Simulation summary

Within HSE06, Mg2AlSi2 (Immm) (uniaxial strain ε = +1.6% along [010]) is found to have a V/N of 18.2 Å3/atom.